| Crystal | Space group | Case | Functional | net Bader charge on Al in the ground state [e] | Bader charge difference Δq of Al (defective minus pristine crystal) [e] |
|---|---|---|---|---|---|
| alpha-Al₂O₃ | R3̄c | V_O-F_O complex, charge +1, atom: Al with 4 O at 1.85 to 2.04 Å and 1 F at 1.99 Å, 1.7 Å from the defect | r2SCAN | 1.63 | -0.88 |